methylated amorphous SiO2 (a model of SiOCH), with 2.8 Si-CH3 and 1.4 OH per nm², carrying the product of O-H* + Ru(C6H6)(chd) → O-Ru(C6H6)(chd·H)*, H2 adsorbed, simulation cell cross-section 1.45 nm² by HSE06-D3(BJ)//r2SCAN+rVV10 (remark: not checked against measurements; one patch of a glass that a learned potential made; the slab may have a lower form) -> molecular adsorption energy (negative if bound) -0.08 eV
amorphous Al2O3 surface bearing 7.2 OH groups per nm², HfCl4 adsorbed on a full inhibitor layer of acetylacetone (enol) (bound by Hacac + OH* → C5H7O2* + H2O; 3.6 per nm²), simulation cell cross-section 1.11 nm² by rev-vdW-DF2//r2SCAN+rVV10 (remark: not checked against measurements; one patch of a glass that a learned potential made; the slab has a lower form) -> molecular adsorption energy (negative if bound) -1.42 eV
clean Mo(110), Mo(CO)6 adsorbed on a full inhibitor layer of benzotriazole (bound by benzotriazole → C6H5N3*; 2.0 per nm²), simulation cell cross-section 1.54 nm² by r2SCAN+rVV10 (remark: not checked against measurements) -> molecular adsorption energy (negative if bound) -0.63 eV
TiN (100), bare, (1-ethyl-1,4-cyclohexadiene)(ethylbenzene)ruthenium adsorbed, simulation cell cross-section 1.16 nm² by RPBE//r2SCAN+rVV10 (remark: not checked against measurements; a lower, reacted state exists; crowded by its periodic images) -> molecular adsorption energy (negative if bound) 0.60 eV
amorphous HfO2 surface bearing 6.7 OH groups per nm², tetrakis(dimethylamido)hafnium adsorbed on a full inhibitor layer of iodoethane (bound by EtI → C2H5* + I*; 1.7 per nm²), simulation cell cross-section 1.19 nm² by r2SCAN+rVV10 (remark: not checked against measurements; crowded by its periodic images; includes a rearrangement of the surface; one patch of a glass that a learned potential made) -> molecular adsorption energy (negative if bound) -0.97 eV
β-Si3N4(0001) with mixed OH/NH termination (6.0 and 6.0 groups per nm², respectively), MoOF4 adsorbed, simulation cell cross-section 1.50 nm² by HSE06-D3(BJ)//r2SCAN+rVV10 (remark: not checked against measurements; includes a surface proton's move; the slab has a lower form) -> molecular adsorption energy (negative if bound) -1.15 eV
bare W(110), bis(cyclopentadienyl)ruthenium adsorbed, 1.13 nm² cell by RPBE//r2SCAN+rVV10 (remark: not checked against measurements; crowded by its periodic images; the adsorbed molecule has a nearly broken bond) -> molecular adsorption energy (negative if bound) -0.36 eV
amorphous TiO2 surface bearing 4.1 OH groups per nm², tricarbonyl(trimethylenemethane)ruthenium adsorbed on a full inhibitor layer of butylphosphonic acid (bound by BuPO3H2 + OH* → PC4H10O3* + H2O; 3.4 per nm²), simulation cell cross-section 1.46 nm² by ωB97M-V//r2SCAN+rVV10 (remark: not checked against measurements; one patch of a glass that a learned potential made) -> molecular adsorption energy (negative if bound) -0.79 eV
hydroxylated m-ZrO2(-111) slab carrying 4.5 bridging OH per nm², MoCl5 adsorbed on a full inhibitor layer of acetic acid (bound by AcOH + OH* → C2H3O2* + H2O; 4.5 per nm²), less one molecule per cell,, simulation cell cross-section 1.33 nm² by r2SCAN+rVV10 (remark: not checked against measurements) -> molecular adsorption energy (negative if bound) -0.99 eV
clean Cu(111), HfCl4 adsorbed on a full inhibitor layer of butylamine (bound by BuNH2 → C4H10N* + ½ H2; 6.1 per nm²), less one molecule per cell,, simulation cell cross-section 1.48 nm² by r2SCAN+rVV10 (remark: not checked against measurements; the adsorbed precursor has a lower state, perhaps behind a barrier) -> molecular adsorption energy (negative if bound) -0.46 eV
amorphous MoO3 with 4.1 OH per nm² (a model of molybdenum's native oxide), tricarbonyl(trimethylenemethane)ruthenium adsorbed, 1.46 nm² cell by rev-vdW-DF2//r2SCAN+rVV10 (remark: not checked against measurements; one patch of a glass that a learned potential made) -> molecular adsorption energy (negative if bound) -0.65 eV
clean Co(0001), MoO2Cl2 adsorbed on a full inhibitor layer of aniline (bound by aniline → C6H6N* + ½ H2; 2.0 per nm²), less one molecule per cell,, simulation cell cross-section 1.47 nm² by r2SCAN+rVV10 (remark: not checked against measurements) -> molecular adsorption energy (negative if bound) -2.94 eV